According to GGA-PBEsol, neutral antisite silver on the palladium sublattice in CuPt-type PdAg (Pd-rich limit, 32-atom supercell) has a defect formation energy of 0.1 eV.